{"formula": "MgGa2Se4 (magnesium gallium selenide)", "sg": "Fd-3m, cubic", "xc": "r2SCAN", "V/N [Å3/atom]": 22.9}
{"formula": "BaGa3Al", "sg": "I4mm, tetragonal", "xc": "HISS", "V/N [Å3/atom]": 22.5}
{"formula": "LuScAl4S8", "sg": "C2/m, monoclinic", "xc": "PET-MAD-S 1.6 (machine-learned potential)", "V/N [Å3/atom]": 19.8}
{"formula": "ZnPbP2", "sg": "P-4m2", "xc": "PET-MAD-S 1.6 (machine-learned potential)", "V/N [Å3/atom]": 24.0}
{"formula": "Ta3Nb4", "sg": "I4/mmm, tetragonal", "case": "under biaxial strain of -0.8% in the (001) plane", "xc": "HISS+SOC", "V/N [Å3/atom]": 17.8}
{"formula": "B2PAs", "sg": "I-42d, tetragonal", "xc": "r2SCAN", "V/N [Å3/atom]": 12.6}
{"formula": "In7Sn2", "sg": "P-31m, trigonal", "case": "under biaxial strain of -0.8% in the (11-20) plane", "xc": "HSE12s", "V/N [Å3/atom]": 26.5}
{"formula": "MnCo4", "sg": "I4/m, tetragonal", "xc": "MEAM (force field)", "V/N [Å3/atom]": 11.2}
{"formula": "GaAlNSb", "sg": "R3m", "xc": "r2SCAN+SOC", "V/N [Å3/atom]": 18.6}
{"formula": "SrCaSb4", "sg": "P-1, triclinic", "xc": "HISS", "V/N [Å3/atom]": 31.0}
{"formula": "MnIr2", "sg": "Cmmm, orthorhombic", "case": "uniaxial strain ∥ [010]: +2.4%", "xc": "r2SCAN+rVV10", "V/N [Å3/atom]": 13.9}
{"formula": "PdS2Cl6", "sg": "P-1, triclinic", "xc": "r2SCAN+D3(BJ)", "V/N [Å3/atom]": 25.3}
{"formula": "SnGe3Si6", "sg": "R3m, rhombohedral", "case": "under biaxial strain of -1.2% in the (0001) plane", "xc": "MACE-MPA-0 (machine-learned potential)", "V/N [Å3/atom]": 22.2}
{"formula": "CdHg5Te6", "sg": "P3m1, trigonal", "xc": "r2SCAN", "V/N [Å3/atom]": 35.5}
{"formula": "Pt2SSe3", "sg": "P-3m1", "xc": "rVV10", "V/N [Å3/atom]": 21.2}
{"formula": "Sc2Pb", "sg": "P63/mmc", "xc": "HSE06", "V/N [Å3/atom]": 23.4}